Computed values

| Compound | Space group | System | Method | Remark | Result |
|---|---|---|---|---|---|
| Ta$_2$Nb$_3$As$_5$ | C2/m | - | TPSS | - | mean density of states in a window of roughly ±0.2 eV centred on E$_F$ 0.600 states/eV per atom |
| InGaAsBi | Pmm2 | constrained to the InGaAsSb lattice | GGA-PBE | doubtful | mean density of states in a window of roughly ±0.2 eV centred on E$_F$ 0.069 states/eV per atom |
| WTiSSe3 | P3m1 | +1% biaxial strain in the (0001) plane | GFN1-xTB (tight binding) | - | mean density of states in a window of roughly ±0.2 eV centred on E$_F$ 0.290 states/eV per atom; total energy per atom referenced to zero strain 1.827 meV per atom; average of the two in-plane principal stresses (tension taken as positive) 1.516 GPa |
| Hf3MoC4 | Pm-3m | - | r²SCAN | - | mean density of states in a window of roughly ±0.2 eV centred on E$_F$ 0.328 states/eV per atom; G$_{VRH}$ 197.7 GPa; VRH-averaged elastic modulus E 478.1 GPa; single-crystal elastic constant C11 556.8 GPa; single-crystal elastic constant C12 133.0 GPa; single-crystal elastic constant C44 188.7 GPa |
| Mg$_4$Ni$_3$ | C2/m | (001)-plane biaxial strain: -4.5% | DFT-LDA | - | mean density of states in a window of roughly ±0.2 eV centred on E$_F$ 0.604 states/eV per atom |
| Li$_2$NbSe$_2$ | P$\bar{4}$m2 | - | rSCAN | - | mean density of states in a window of roughly ±0.2 eV centred on E$_F$ 0.692 states/eV per atom |
| KNi$_2$PBr | I4mm | under an applied pressure of 4 GPa | WC | - | mean density of states in a window of roughly ±0.2 eV centred on E$_F$ 0.696 states/eV per atom |
| TaNb2N3 | Immm | at 4 GPa | LDA (VWN) | - | mean density of states in a window of roughly ±0.2 eV centred on E$_F$ 0.455 states/eV per atom |
| Ti$_6$InAlC$_2$ | P4/mmm | +2.25% [001]/[100] shear strain | r²SCAN | - | mean density of states in a window of roughly ±0.2 eV centred on E$_F$ 0.601 states/eV per atom; total energy per atom referenced to zero strain 2.140 meV per atom; shear stress component 2.083 GPa |
| WTiO4 | Cmmm | -4.5% biaxial strain in the (100) plane | GGA-PBE | - | mean density of states in a window of roughly ±0.2 eV centred on E$_F$ 0.578 states/eV per atom; total energy per atom referenced to zero strain 89.60 meV per atom; average of the two in-plane principal stresses (tension taken as positive) -31.40 GPa |
| ZrTaTe$_4$ | P$\bar{3}$m1 | [11$\bar{2}$0] axis strained uniaxially by +0.75% | GGA-PBE | - | mean density of states in a window of roughly ±0.2 eV centred on E$_F$ 0.553 states/eV per atom |
| CoCuAl$_2$ | P4/mmm | - | r²SCAN | - | mean density of states in a window of roughly ±0.2 eV centred on E$_F$ 0.267 states/eV per atom; mean carrier speed at the Fermi energy 7.604 10⁵ m/s; spin polarisation in the vicinity of the Fermi level 8.64 %; maximum local spin moment 0.717 μ_B |
| Ru$_9$Rh | P$\bar{6}$m2 | (0001)-plane biaxial strain: -3% | GGA-PBEsol | - | mean density of states in a window of roughly ±0.2 eV centred on E$_F$ 0.778 states/eV per atom; total energy per atom referenced to zero strain 61.12 meV per atom; average of the two in-plane principal stresses (tension taken as positive) -26.01 GPa |
| EuTe | Fm$\bar{3}$m | - | WC | doubtful | mean density of states in a window of roughly ±0.2 eV centred on E$_F$ 0.669 states/eV per atom; spin polarisation in the vicinity of the Fermi level 82.93 % |
| SrSnNb2O6 | P4/mmm | - | GGA-PBEsol | - | mean density of states in a window of roughly ±0.2 eV centred on E$_F$ 0.305 states/eV per atom |
| WTi$_4$C$_5$ | R$\bar{3}$m | (10$\bar{1}$0)-plane biaxial strain: +3% | r2SCAN+rVV10 | - | mean density of states in a window of roughly ±0.2 eV centred on E$_F$ 0.214 states/eV per atom; total energy per atom referenced to zero strain 33.93 meV per atom; average of the two in-plane principal stresses (tension taken as positive) 17.20 GPa |